{"formula": "gaseous SbMe2(OSiMe3)", "case": "name: dimethyl(trimethylsiloxo)antimony", "xc": "G0W0@ωB97X-D3(BJ)//ωB97X-D3(BJ)", "remark": "not checked against measurements", "binding energy of occupied level 14 (counted from the highest, with levels of like energy grouped) [eV]": 22.7, "binding energy of occupied level 15 (counted from the highest, with levels of like energy grouped) [eV]": 29.0}